crystal & case & functional & remark & result \\
\hline
amorphous Si2N2O with 1.7 NH2, 3.4 OH and 3.4 NH per nm² & reaction N-H* + Ru(EtCp)2 → N-Ru(EtCp)* + EtCpH (Ru(EtCp)2 = bis(ethylcyclopentadienyl)ruthenium), 1.18 nm² cell & rev-vdW-DF2//r2SCAN+rVV10 & not checked against measurements; its edge-sharing tetrahedra may be unusually reactive; one patch of a glass that a learned potential made; the slab has a lower form & reaction energy (from the separated reactants to the adsorbed products) 0.66 eV; reaction energy (from the separated reactants to the separated products) 2.48 eV; reaction energy (from the separated reactants to the separated products, with the surface annealed) 2.07 eV; desorption energy of the gaseous product 1.81 eV \\
H2O* → OH* + H* on Mo(110) & - & rev-vdW-DF2 & not checked against measurements & reaction energy (each species adsorbed separately) -1.43 eV \\